{"compound": "single Cu atom adsorbed on the Rh(111) surface at a biaxial tensile strain of 3%", "method": "transition-state theory on PBEsol", "remark": "not checked against measurements; only a scale, as the barrier is under 3 kT", "single-path hopping rate in the most favorable direction at 250 °C [s⁻¹]": 1.4e+11, "single-path hopping rate in the most favorable direction at 400 °C [s⁻¹]": 2.5e+11}
{"compound": "lone Ir adatom on Cl/Si(111) with every first-layer Si atom bearing one Cl", "method": "transition-state theory on PBEsol with r2SCAN+rVV10's prefactor", "remark": "the same calculation in r2SCAN+rVV10 missed its lab check on barriers; it lies within the top layers, so is no ordinary adatom; the saddle lies beneath the surface", "single-path hopping rate in the most favorable direction at 25 °C [s⁻¹]": 2.9e+08, "single-path hopping rate in the most favorable direction at 100 °C [s⁻¹]": 1.7e+09, "single-path hopping rate in the most favorable direction at 250 °C [s⁻¹]": 1.3e+10, "single-path hopping rate in the most favorable direction at 400 °C [s⁻¹]": 4.2e+10}
{"compound": "single Ir atom adsorbed on the Cu(100) surface at a biaxial tensile strain of 1.5%", "method": "transition-state theory on RPBE with r2SCAN+rVV10's prefactor", "remark": "not checked against measurements", "single-path hopping rate in the most favorable direction at 25 °C [s⁻¹]": 2.2e-07, "single-path hopping rate in the most favorable direction at 100 °C [s⁻¹]": 0.0015, "single-path hopping rate in the most favorable direction at 250 °C [s⁻¹]": 37, "single-path hopping rate in the most favorable direction at 400 °C [s⁻¹]": 10000}
{"compound": "isolated Cu adatom on 2 ML of pseudomorphic Al on Ru(0001)", "method": "transition-state theory on PBEsol with r2SCAN+rVV10's prefactor", "remark": "not checked against measurements; the adatom is metastable, as it's lower once it enters or rearranges the surface; the added element's arrangement is assumed; only a scale, as the barrier is under 3 kT", "single-path hopping rate in the most favorable direction at 25 °C [s⁻¹]": 2.6e+12, "single-path hopping rate in the most favorable direction at 100 °C [s⁻¹]": 2.6e+12, "single-path hopping rate in the most favorable direction at 250 °C [s⁻¹]": 2.6e+12, "single-path hopping rate in the most favorable direction at 400 °C [s⁻¹]": 2.6e+12}